With r2SCAN meta-GGA, we obtain for Cu4Ni4Pd (#139) a lattice parameter a of 7.585 Å, a lattice parameter c of 3.582 Å, a density ρ of 9.594 g/cm³, a mean NN distance of 2.431 Å and a shortest nearest-neighbor distance of 2.369 Å.

Calculations on Ni4Hg3Ge (Fmmm) with r2SCAN meta-GGA yield a lattice parameter a of 6.094 Å, a unit-cell parameter b of 6.093 Å, a lattice parameter c of 12.59 Å, a density ρ of 12.91 g/cm³, a mean NN distance of 2.621 Å and an average distance from Hg to its 12 nearest neighbors of 2.819 Å.

With DFT (PBEsol), we obtain for a Cd-for-Al substitution (Cd_Al) in AlHfLiPt (#216) (1 out of 8) a lattice parameter a of 6.285 Å, an avg. dopant–NN distance (8 neighbors) of 2.765 Å and a relative variation of the volume per atom of 1.048 %.

Calculations on Ag2Cu7 (#148) with r2SCAN meta-GGA yield a lattice parameter a of 4.576 Å and a lattice parameter c of 19.13 Å.